DFT results

Si [Fd-3m], in compression along [100], other stresses relaxed by r2SCAN meta-GGA -> stiffness of the softest long-wavelength acoustic mode at 16% compressive strain 14.1 GPa
rhombohedral Al₂O₃ [R3̄c], corundum structure, uniaxial strain perpendicular to (112̄0), in-plane lattice parameters fixed by r2SCAN meta-GGA (remark: past the first instability in r2SCAN) -> minimum acoustic wave modulus ρv_min² (15% strain in tension) -361.6 GPa
MoSi2 [I4/mmm], C11b structure, in tension along [001], other stresses relaxed by r2SCAN meta-GGA (remark: past the first instability in r2SCAN) -> minimum acoustic wave modulus ρv_min² (10% strain in tension) 93.6 GPa, minimum acoustic wave modulus ρv_min² (15% strain in tension) 43.0 GPa
cubic CoSi₂ [Fm3̄m], fluorite phase, relaxed tensile test along [111], constant confining pressure of 8 GPa, σ and ε referenced to the hydrostatically compressed crystal by r2SCAN meta-GGA (remark: the structure may change to another form before the highest stress) -> minimum acoustic wave modulus ρv_min² (17.5% strain in tension) 23.5 GPa, minimum acoustic wave modulus ρv_min² (22.5% strain in tension) 24.8 GPa
cubic C [Fd3̄m], under [110] uniaxial tensile stress by r2SCAN meta-GGA -> minimum acoustic wave modulus ρv_min² (12.5% strain in tension) 279.7 GPa, minimum acoustic wave modulus ρv_min² (17.5% strain in tension) 115.7 GPa
cubic Al₃Sc [Pm3̄m], L12 structure, in shear on (111) along [1-10], other stresses relaxed by r2SCAN meta-GGA -> ρv² of the slowest elastic wave under 17.5% shear strain 9.2 GPa
trigonal SiO₂ [P3₁21], α-quartz structure, uniaxial tension along [21̄1̄0], all other stress components relaxed by r2SCAN meta-GGA (remark: past the first instability in r2SCAN) -> minimum acoustic wave modulus ρv_min² (35% strain in tension) 16.7 GPa
cubic Mo [Im3̄m], uniaxial tension along [111] superimposed on a constant hydrostatic tensile stress of 2 GPa, other stress components relaxed, stress and strain relative to the hydrostatic state by r2SCAN meta-GGA (remark: past the first instability in r2SCAN) -> minimum acoustic wave modulus ρv_min² (22.5% strain in tension) 32.2 GPa
hexagonal TaN [P6̄m2], WC prototype, fully relaxed shear in the (101̄0)[1̄21̄0] slip system by r2SCAN meta-GGA -> ρv² of the slowest elastic wave under 24.5% shear strain 43.8 GPa
cubic Al [Fm3̄m], constant hydrostatic P = −2 GPa, (111)[112̄] shear, other σij relaxed, stress and strain referenced to the state under P alone by r2SCAN meta-GGA (remark: past the first instability in r2SCAN) -> ρv² of the slowest elastic wave under 17.5% shear strain 7.0 GPa
cubic GaAs [F4̄3m], constant hydrostatic P = 8 GPa, tension ∥ [100], other σij relaxed, σ and ε referenced to the state under P alone by r2SCAN meta-GGA (remark: past the first instability in r2SCAN) -> minimum acoustic wave modulus ρv_min² (27.5% strain in tension) -1.7 GPa
hexagonal AlN [P6₃mc], B4 phase, fixed isotropic pressure 8 GPa, shear plane (0001), shear direction [11̄00], all other stresses relaxed, hydrostatic state as the reference for stress and strain by r2SCAN meta-GGA -> ρv² of the slowest elastic wave under 24.5% shear strain 17.6 GPa
monoclinic HfO₂ [P2₁/c], shear along [010] on (101) with the remaining stresses relaxed, baddeleyite cell with a < b < c and β = 100° by r2SCAN meta-GGA -> ρv² of the slowest elastic wave under 15.8% shear strain 20.8 GPa
La2O3 [P-3m1], A-type structure, in shear on (10-11) along [-12-10], other stresses relaxed by r2SCAN meta-GGA (remark: the indices depend on the axes' setting, which may be turned 180° about c from the usual one) -> ρv² of the slowest elastic wave under 24.5% shear strain 5.4 GPa
orthorhombic TiSi₂ [Fddd], C54 structure, axes b < a < c, in compression along [010], other stresses relaxed by r2SCAN meta-GGA (remark: past the first instability in r2SCAN) -> stiffness of the softest long-wavelength acoustic mode at 14% compressive strain 51.5 GPa
hexagonal GaN [P6₃mc], wurtzite, uniaxial strain perpendicular to the (0001) plane, in-plane lattice parameters fixed by r2SCAN meta-GGA -> minimum acoustic wave modulus ρv_min² (12% strain in tension) 62.0 GPa